Simulation summary

- Bi2Se5Th in P-3m1: r2SCAN+rVV10 mass density 6.99 g/cm³, decomposition energy (negative if stable) 64 meV/atom, cohesive energy 4.09 eV atom⁻¹
- GdTiAsO6 in P312: r2SCAN+U mass density 5.84 g/cm³, decomposition energy (negative if stable) 79 meV/atom
- Cr2GeMoV in Amm2: r²SCAN mass density 7.97 g/cm³, decomposition energy (negative if stable) 122 meV/atom, cohesive energy 4.31 eV atom⁻¹, density of states at the Fermi energy 0.64 per eV per atom
- lead iron tantalate in Amm2: r2SCAN+U mass density 9.51 g/cm³, decomposition energy (negative if stable) 22 meV/atom